Relaxed structures from a DFT study of the reaction Si2H6(g) → SiH3* + SiH3* (dissociative adsorption) at the two atoms of one dimer (bare As and bare As) on clean GaAs(001)-β2(2×4)

They can include metastable forms and reference structures, such as a clean host or a free molecule. Learned potentials proposed many of the starting structures, and made any amorphous part.

A slab (As56Ga44H30Si2), relaxed in r2SCAN+rVV10 with the first 56 atoms held:
132
Lattice="15.9741 0 0 0 15.9741 0 0 0 27.5" pbc="T T F"
H 0.833 0 6
H 3.16 0 6
H 7.154 0 6
H 8.82 0 6
H 11.147 0 6
H 15.141 0 6
H 3.16 3.994 6
H 4.827 3.994 6
H 7.154 3.994 6
H 11.147 3.994 6
H 12.814 3.994 6
H 15.141 3.994 6
H 0.833 7.987 6
H 3.16 7.987 6
H 7.154 7.987 6
H 8.82 7.987 6
H 11.147 7.987 6
H 15.141 7.987 6
H 3.16 11.981 6
H 4.827 11.981 6
H 7.154 11.981 6
H 11.147 11.981 6
H 12.814 11.981 6
H 15.141 11.981 6
As 1.997 0 6.994
As 5.99 0 6.994
As 9.984 0 6.994
As 13.977 0 6.994
As 1.997 3.994 6.994
As 5.99 3.994 6.994
As 9.984 3.994 6.994
As 13.977 3.994 6.994
As 1.997 7.987 6.994
As 5.99 7.987 6.994
As 9.984 7.987 6.994
As 13.977 7.987 6.994
As 1.997 11.981 6.994
As 5.99 11.981 6.994
As 9.984 11.981 6.994
As 13.977 11.981 6.994
Ga 1.997 1.997 8.406
Ga 5.99 1.997 8.406
Ga 9.984 1.997 8.406
Ga 13.977 1.997 8.406
Ga 1.997 5.99 8.406
Ga 5.99 5.99 8.406
Ga 9.984 5.99 8.406
Ga 13.977 5.99 8.406
Ga 1.997 9.984 8.406
Ga 5.99 9.984 8.406
Ga 9.984 9.984 8.406
Ga 13.977 9.984 8.406
Ga 1.997 13.977 8.406
Ga 5.99 13.977 8.406
Ga 9.984 13.977 8.406
Ga 13.977 13.977 8.406
As 4.016 2.007 9.811
As 11.973 1.963 9.762
As 0.048 2.075 9.761
As 8.006 2.076 9.806
As 8.007 5.912 9.81
As 4.016 5.978 9.812
As 11.972 9.946 9.761
As 4.014 9.993 9.81
As 0.046 10.064 9.762
As 8.001 10.056 9.797
As 8 13.902 9.799
As 4.015 13.967 9.811
As 12.048 5.989 9.906
As 15.956 5.951 9.899
As 15.956 13.942 9.899
As 12.047 13.98 9.905
Ga 8.061 -0.001 11.078
Ga 8.063 7.989 11.082
Ga 4.083 0 11.161
Ga 12.332 0.075 11.234
Ga 15.791 0.105 11.167
Ga 4.083 7.986 11.159
Ga 12.328 8.056 11.235
Ga 15.79 8.091 11.163
Ga 12.204 3.887 11.276
Ga 4.107 3.991 11.291
Ga 12.174 11.875 11.27
Ga 4.097 11.979 11.288
Ga 8.019 11.977 11.321
Ga 15.923 3.919 11.353
Ga 8.056 3.992 11.35
Ga 15.928 11.913 11.352
As 10.153 0.007 12.423
As 10.155 7.996 12.433
As 1.956 0.011 12.455
As 1.955 7.997 12.453
As 6.093 7.986 12.471
As 6.094 15.97 12.471
As 10.036 11.969 12.708
As 14.08 0.732 12.82
As 14.039 3.27 12.818
As 2.096 3.987 12.765
As 6.072 3.989 12.849
As 10.086 3.985 12.78
As 14.078 8.72 12.817
As 14.028 11.256 12.795
As 2.09 11.976 12.771
As 6.057 11.975 12.842
Ga 2.691 1.85 13.825
Ga 9.471 1.845 13.825
Ga 2.678 6.138 13.805
Ga 9.478 6.137 13.81
Ga 2.69 9.835 13.823
Ga 9.531 9.854 13.847
Ga 2.682 14.127 13.805
Ga 9.542 14.106 13.815
Ga 6.093 1.786 14.111
Ga 6.088 6.19 14.106
Ga 6.093 9.778 14.109
Ga 6.098 14.171 14.103
H 11.709 13.781 14.682
H 11.621 10.257 14.824
H 13.986 13.547 15.421
As 4.144 1.246 15.614
As 8.039 1.224 15.626
As 4.132 6.726 15.6
As 8.039 6.74 15.615
As 4.141 9.235 15.612
As 8.036 9.253 15.619
As 4.14 14.712 15.598
As 8.053 14.686 15.603
Si 12.584 13.214 15.764
Si 12.253 10.9 16.027
H 13.542 10.212 16.276
H 12.196 13.912 17.017
H 11.327 10.651 17.162

A slab (As56Ga44H30Si2), relaxed in r2SCAN+rVV10 with the first 56 atoms held:
132
Lattice="15.9741 0 0 0 15.9741 0 0 0 27.5" pbc="T T F"
H 0.833 0 6
H 3.16 0 6
H 7.154 0 6
H 8.82 0 6
H 11.147 0 6
H 15.141 0 6
H 3.16 3.994 6
H 4.827 3.994 6
H 7.154 3.994 6
H 11.147 3.994 6
H 12.814 3.994 6
H 15.141 3.994 6
H 0.833 7.987 6
H 3.16 7.987 6
H 7.154 7.987 6
H 8.82 7.987 6
H 11.147 7.987 6
H 15.141 7.987 6
H 3.16 11.981 6
H 4.827 11.981 6
H 7.154 11.981 6
H 11.147 11.981 6
H 12.814 11.981 6
H 15.141 11.981 6
As 1.997 0 6.994
As 5.99 0 6.994
As 9.984 0 6.994
As 13.977 0 6.994
As 1.997 3.994 6.994
As 5.99 3.994 6.994
As 9.984 3.994 6.994
As 13.977 3.994 6.994
As 1.997 7.987 6.994
As 5.99 7.987 6.994
As 9.984 7.987 6.994
As 13.977 7.987 6.994
As 1.997 11.981 6.994
As 5.99 11.981 6.994
As 9.984 11.981 6.994
As 13.977 11.981 6.994
Ga 1.997 1.997 8.406
Ga 5.99 1.997 8.406
Ga 9.984 1.997 8.406
Ga 13.977 1.997 8.406
Ga 1.997 5.99 8.406
Ga 5.99 5.99 8.406
Ga 9.984 5.99 8.406
Ga 13.977 5.99 8.406
Ga 1.997 9.984 8.406
Ga 5.99 9.984 8.406
Ga 9.984 9.984 8.406
Ga 13.977 9.984 8.406
Ga 1.997 13.977 8.406
Ga 5.99 13.977 8.406
Ga 9.984 13.977 8.406
Ga 13.977 13.977 8.406
As 4.015 2.007 9.809
As 11.971 1.964 9.762
As 0.047 2.076 9.759
As 8.005 2.077 9.805
As 8.003 5.911 9.806
As 4.015 5.978 9.81
As 4.014 9.993 9.809
As 11.971 9.951 9.764
As 0.047 10.063 9.759
As 8.003 10.066 9.802
As 8.004 13.895 9.808
As 4.015 13.965 9.81
As 15.956 5.95 9.897
As 12.047 5.99 9.905
As 15.955 13.938 9.898
As 12.047 13.979 9.906
Ga 8.054 -0.001 11.073
Ga 8.053 7.99 11.072
Ga 4.077 -0.001 11.157
Ga 12.33 0.075 11.233
Ga 15.786 0.104 11.162
Ga 4.077 7.986 11.158
Ga 12.32 8.059 11.234
Ga 15.789 8.09 11.157
Ga 12.2 3.89 11.274
Ga 4.103 3.991 11.287
Ga 8.051 3.994 11.349
Ga 12.196 11.879 11.276
Ga 4.103 11.978 11.288
Ga 15.921 3.92 11.351
Ga 15.92 11.908 11.352
Ga 8.051 11.976 11.35
As 10.147 0.009 12.425
As 10.135 7.992 12.412
As 1.95 0.01 12.451
As 1.949 7.997 12.452
As 6.087 7.984 12.468
As 6.087 15.972 12.468
As 14.078 0.735 12.817
As 14.037 3.274 12.814
As 2.092 3.988 12.762
As 6.064 3.99 12.846
As 10.084 3.986 12.778
As 14.077 8.719 12.809
As 14.035 11.257 12.814
As 2.091 11.975 12.762
As 6.063 11.974 12.845
As 10.083 11.976 12.768
Ga 2.682 1.849 13.821
Ga 9.461 1.85 13.819
Ga 2.672 6.138 13.802
Ga 9.474 6.139 13.804
Ga 2.679 9.837 13.822
Ga 2.672 14.126 13.802
Ga 9.477 14.122 13.801
Ga 9.557 9.833 13.868
Ga 6.079 1.79 14.106
Ga 6.08 6.19 14.104
Ga 6.075 9.775 14.107
Ga 6.079 14.173 14.099
H 11.384 9.893 14.94
As 4.133 1.246 15.611
As 8.023 1.243 15.621
As 4.124 6.726 15.598
As 8.031 6.732 15.613
H 11.83 7.633 15.592
As 4.127 9.235 15.611
As 8.013 9.243 15.61
As 4.127 14.713 15.597
As 8.03 14.707 15.607
Si 11.973 9.041 16.047
H 13.407 9.409 16.109
Si 10.864 9.457 18.073
H 10.272 10.816 18.058
H 9.819 8.441 18.334
H 11.888 9.386 19.148

A slab (As56Ga44H30Si2), relaxed in r2SCAN+rVV10 with the first 56 atoms held:
132
Lattice="15.9741 0 0 0 15.9741 0 0 0 27.5" pbc="T T F"
H 0.833 0 6
H 3.16 0 6
H 7.154 0 6
H 8.82 0 6
H 11.147 0 6
H 15.141 0 6
H 3.16 3.994 6
H 4.827 3.994 6
H 7.154 3.994 6
H 11.147 3.994 6
H 12.814 3.994 6
H 15.141 3.994 6
H 0.833 7.987 6
H 3.16 7.987 6
H 7.154 7.987 6
H 8.82 7.987 6
H 11.147 7.987 6
H 15.141 7.987 6
H 3.16 11.981 6
H 4.827 11.981 6
H 7.154 11.981 6
H 11.147 11.981 6
H 12.814 11.981 6
H 15.141 11.981 6
As 1.997 0 6.994
As 5.99 0 6.994
As 9.984 0 6.994
As 13.977 0 6.994
As 1.997 3.994 6.994
As 5.99 3.994 6.994
As 9.984 3.994 6.994
As 13.977 3.994 6.994
As 1.997 7.987 6.994
As 5.99 7.987 6.994
As 9.984 7.987 6.994
As 13.977 7.987 6.994
As 1.997 11.981 6.994
As 5.99 11.981 6.994
As 9.984 11.981 6.994
As 13.977 11.981 6.994
Ga 1.997 1.997 8.406
Ga 5.99 1.997 8.406
Ga 9.984 1.997 8.406
Ga 13.977 1.997 8.406
Ga 1.997 5.99 8.406
Ga 5.99 5.99 8.406
Ga 9.984 5.99 8.406
Ga 13.977 5.99 8.406
Ga 1.997 9.984 8.406
Ga 5.99 9.984 8.406
Ga 9.984 9.984 8.406
Ga 13.977 9.984 8.406
Ga 1.997 13.977 8.406
Ga 5.99 13.977 8.406
Ga 9.984 13.977 8.406
Ga 13.977 13.977 8.406
As 4.015 2.006 9.809
As 11.971 1.963 9.762
As 0.047 2.075 9.759
As 8.005 2.076 9.805
As 8.004 5.91 9.807
As 4.015 5.979 9.81
As 4.014 9.994 9.809
As 11.971 9.95 9.762
As 0.047 10.064 9.759
As 8.005 10.064 9.805
As 8.004 13.897 9.807
As 4.015 13.967 9.81
As 12.046 5.991 9.906
As 15.955 5.951 9.896
As 15.956 13.939 9.897
As 12.046 13.979 9.906
Ga 8.054 -0.001 11.078
Ga 8.054 7.987 11.076
Ga 4.079 -0.001 11.16
Ga 12.332 0.073 11.233
Ga 15.788 0.104 11.162
Ga 4.078 7.987 11.158
Ga 12.331 8.06 11.232
Ga 15.785 8.09 11.159
Ga 12.202 3.889 11.273
Ga 15.919 3.92 11.349
Ga 4.102 3.992 11.286
Ga 8.052 3.992 11.348
Ga 12.202 11.876 11.274
Ga 4.102 11.98 11.287
Ga 8.048 11.979 11.35
Ga 15.92 11.909 11.351
As 10.147 0.005 12.427
As 1.948 7.996 12.447
As 10.148 7.99 12.425
As 1.952 0.009 12.452
As 6.086 7.986 12.469
As 6.087 15.968 12.473
As 14.079 0.734 12.817
As 14.037 3.272 12.814
As 2.09 3.989 12.757
As 6.064 3.99 12.841
As 10.084 3.985 12.775
As 14.079 8.72 12.816
As 14.037 11.258 12.814
As 2.092 11.979 12.763
As 6.061 11.977 12.846
As 10.083 11.974 12.774
Ga 9.462 1.849 13.821
Ga 2.68 1.852 13.819
Ga 2.669 6.138 13.8
Ga 9.47 6.134 13.806
Ga 2.677 9.838 13.814
Ga 9.463 9.838 13.812
Ga 2.674 14.127 13.809
Ga 9.468 14.123 13.807
Ga 6.079 1.793 14.105
Ga 6.077 6.187 14.1
Ga 6.074 9.78 14.109
Ga 6.077 14.172 14.112
As 8.022 1.249 15.622
As 4.132 1.26 15.61
As 4.123 6.717 15.597
As 8.026 6.722 15.612
As 4.123 9.221 15.603
As 8.025 9.23 15.611
As 4.125 14.728 15.606
As 8.028 14.714 15.616
H 6.078 11.886 16.349
H 4.132 11.926 17.771
Si 5.616 11.885 17.766
H 6.032 8.738 18.274
H 6.128 13.124 18.408
Si 6.39 10.014 18.943
H 7.863 10.074 19.114
H 5.759 10.029 20.291
